CCHCC adsorbate on Ru(10-11) by r2SCAN+rVV10//rev-vdW-DF2 (remark: the same calculation in rev-vdW-DF2 missed its lab check) → E_form using CH4 gas and H2 gas as references 4.56 eV